Calculated properties

Formula & Symmetry & Case & Functional & Remark & Result \\
\hline
PdAu5In2 & Pbam & - & r²SCAN & - & density of states N(E) averaged over approximately E_F ± 0.4 eV 0.347 states/eV per atom \\
ordered RuGe0.125Si0.875 & P4/mmm & neutral Ge on the Si site (GeSi) (site 1 of 5), periodic cell with 32 atoms & r²SCAN & - & density of states N(E) averaged over approximately E_F ± 0.4 eV 0.154 states/eV per atom \\
PrVO3 & Pm-3m & - & PBEsol+U+SOC & - & magnetic moment 0.4 μ_B/atom \\
AgAuHg2S2 & P-1 & - & GGA-PBEsol & doubtful: the cell and its end members may not have kept one structure & mixing energy relative to AuHgS and AgHgS in the C2/m structure -3.292 meV/atom \\
Hf3NbCN2 & I4mm & - & r2SCAN+SOC & - & density of states N(E) averaged over approximately E_F ± 0.2 eV 0.355 states/eV per atom \\
RbYIn2I6 & R3 & neutral Y interstitial (Y_i), periodic cell with 30 atoms & r²SCAN & - & max. displacement of host atoms 2.310 angstrom \\
Ti3AlC & R-3m & - & r2SCAN+rVV10 & - & density of states N(E) averaged over approximately E_F ± 0.4 eV 0.649 states/eV per atom \\
K2Sb2STeSe2 & P1 & - & HSE & - & volume per atom 35 Å³ per atom \\
Zn7S3Se4 & R3m & - & HSE & - & calculated widest band gap in the vicinity of the Fermi level 2.514 eV; calculated HOMO-LUMO energy gap ΔE_HL 2.514 eV \\
SrMg5Te5Se & Cm & - & PET-OMAD-S+D3(BJ) (machine-learned potential) & - & speed of sound (shear waves, polycrystal) 2.484 km/s; θ_D from elastic constants 280.3 K \\
Sn4BiTe5 & I4/m & S replacing Te (STe) (next to 1 Bi and 5 Sn), 1 of 15 replaced & LDA & - & density of states N(E) averaged over approximately E_F ± 0.4 eV 0.358 states/eV per atom \\
Ir2Rh & P4/mmm & (101) facet, 10.5 Å slab & r2SCAN+SOC & - & calculated E_g 0.0 eV \\